Simulation summary

HSE06, with r²SCAN's spin-orbit correction gives HgZn3Te4 (space group Pmn21) a theoretical cell absorber Eg of 1.32 eV.
AFQMC on cohesion (against r²SCAN) gives anti-Ruddlesden-Popper Ba4Sb2O an auxiliary-field quantum Monte Carlo correction to the cohesive energy of -0.08 eV atom⁻¹.
r²SCAN+U gives FeSb2O4 (space group P42/mbc) a magnetic moment of 0.0 μB/atom.
r2SCAN predicts that Ti2ZnAl (space group P4/mmm, no. 123) has an E_f of -0.4 eV atom⁻¹.
HSE06 gives zinc oxysulfate (space group P2_1/m, no. 11) a theoretical direct band gap of 5.62 eV.
r2SCAN gives NpO2 (space group Fm-3m) a shear modulus G of 70 GPa and a modulus of elasticity in tension of 188 GPa.
r2SCAN gives NiTa3S6 (space group P6_322, no. 182) a density of 7.61 g/cm^3, a decomposition energy (negative if stable) of -10 meV/atom, a cohesive energy Ec of 5.78 eV atom⁻¹ and a density of states at the Fermi level of 0.25 per eV per atom.
the RPA on the bulk modulus (on r²SCAN's orbitals) gives ordered ZnSe0.5S0.5 (space group P-4m2, no. 115) a bulk modulus K calculated within the RPA of 71.1 GPa.
r2SCAN predicts that ordered Hf0.5Ti0.5C (space group I4_1/amd, no. 141) has an E_f of -1.0 eV atom⁻¹.
HSE06 predicts that CuCd2GaTe4 (space group I-42m, no. 121) has a theoretical Eg of 1.3 eV.
r2SCAN predicts that ScMgMo (space group P4/nmm, no. 129) has a bulk modulus of 74 GPa.
r2SCAN gives Sr(OH)F (space group Pmn21) an average volume per atom of 15 Å³/atom.
AFQMC on cohesion (with the RPA's size correction) gives NaInS2 (space group R-3m, no. 166) an AFQMC cohesive energy of 3.56 eV atom⁻¹ and a ratio of the correlation contribution to the total cohesive energy of 39.6 %.
r2SCAN gives elpasolite Rb2KScF6 a bulk modulus of 39 GPa.
r2SCAN gives a ZrZn2Sn(1 1 1) slab (space group P4/mmm, no. 123) a work function φ of 4.3 eV.
r²SCAN+U predicts that TmCrF6 (space group Fm-3m, no. 225) has an E_f of -3.8 eV atom⁻¹.